DFT results

## rhombohedral CdInPTe [R3m, No. 160]
r²SCAN results
crystallographic density D_x: 5.336 g/cc
mean nearest-neighbour (NN) spacing: 2.620 Å
cell length a: 4.345 Å
length of lattice vector c: 22.03 Å
average of the 4 shortest interatomic distances from the P site: 2.590 Å

## CsRb3Pd2Te4 [C2]
r²SCAN results
crystallographic density D_x: 5.059 g/cc
mean nearest-neighbour (NN) spacing: 3.089 Å
cell length a: 9.201 Å
b-axis length: 10.89 Å
length of lattice vector c: 8.128 Å
β angle of the conventional unit cell: 116.3 deg

## cubic ordered Mg₀.₇₅Hg₀.₂₅S [P-43m, No. 215], -0.75% uniaxial deformation along [001]
r²SCAN results
crystallographic density D_x: 3.571 g/cc
mean nearest-neighbour (NN) spacing: 2.461 Å
shortest Mg–neighbor distance in the first coordination shell: 2.446 Å
distance from magnesium to the furthest atom in its first coordination sphere: 2.446 Å
mean transverse normal strain: 0.312 %

## tetragonal K₂BiO₃F [I4mm, No. 107]
HSE06 results
crystallographic density D_x: 5.034 g/cc
mean nearest-neighbour (NN) spacing: 2.243 Å
cell length a: 4.119 Å
length of lattice vector c: 13.77 Å
average of the 6 shortest interatomic distances from the Bi site: 2.083 Å

## cubic Cs₂CdSnBr₆ [Fm-3m, No. 225]
HSE06 results
crystallographic density D_x: 4.343 g/cc
mean nearest-neighbour (NN) spacing: 3.051 Å
cell length a: 11.43 Å
average of the 2 shortest interatomic distances from the Br site: 2.857 Å

## CsRbAuBi [Ama2]
r²SCAN results
crystallographic density D_x: 6.114 g/cc
mean nearest-neighbour (NN) spacing: 3.183 Å
cell length a: 7.340 Å
b-axis length: 7.969 Å
length of lattice vector c: 11.60 Å
average of the 2 shortest interatomic distances from the Rb site: 3.551 Å

## orthorhombic Hf₂CN [Pnnm, No. 58]
r²SCAN results
crystallographic density D_x: 13.16 g/cc
mean nearest-neighbour (NN) spacing: 2.279 Å
cell length a: 5.498 Å
b-axis length: 5.514 Å
length of lattice vector c: 3.189 Å
average of the 6 shortest interatomic distances from the Hf site: 2.296 Å

## orthorhombic ordered Zn₀.₅Cd₀.₅Se [Pmc2₁, No. 26]
r²SCAN results
crystallographic density D_x: 5.434 g/cc
mean nearest-neighbour (NN) spacing: 2.504 Å
cell length a: 4.140 Å
b-axis length: 7.253 Å
length of lattice vector c: 6.833 Å
average of the 4 shortest interatomic distances from the Zn site: 2.467 Å

## orthorhombic Sr₂BiInS₅ [Cmc2₁, No. 36]
r²SCAN results
crystallographic density D_x: 4.786 g/cc
mean nearest-neighbour (NN) spacing: 2.663 Å
cell length a: 4.077 Å
b-axis length: 17.93 Å
length of lattice vector c: 12.52 Å
mean Sr–neighbor distance (8 nearest neighbors): 3.179 Å

## tetragonal SnGe₂SiS₈ [P-4, No. 81]
PBEsol results
crystallographic density D_x: 3.156 g/cc
mean nearest-neighbour (NN) spacing: 2.204 Å
cell length a: 5.603 Å
length of lattice vector c: 9.195 Å
average of the 2 shortest interatomic distances from the S site: 2.255 Å

## SrYAuSTe2 [Cmcm]
r²SCAN results
crystallographic density D_x: 6.599 g/cc
mean nearest-neighbour (NN) spacing: 2.765 Å
cell length a: 4.313 Å
b-axis length: 14.55 Å
length of lattice vector c: 10.59 Å
average of the 10 shortest interatomic distances from the Y site: 3.188 Å

## Ti4HfC4 [I4/m]
r²SCAN results
crystallographic density D_x: 6.535 g/cc
mean nearest-neighbour (NN) spacing: 2.101 Å
cell length a: 7.026 Å
length of lattice vector c: 4.303 Å
average of the 4 shortest interatomic distances from the Hf site: 2.244 Å